DFT results

When the point defect Cl_Se in hexagonal GaSe [P-6m2] (2g (0, 0, 0.35)) is calculated with r²SCAN+rVV10 with HSE06 band edges, the (1+/0) charge transition level above the VBM is 1.12 eV, the (1+/0) charge transition level below the CBM is 0.72 eV, the (0/1−) charge transition level above the VBM is 1.18 eV and the (0/1−) charge transition level below the CBM is 0.67 eV.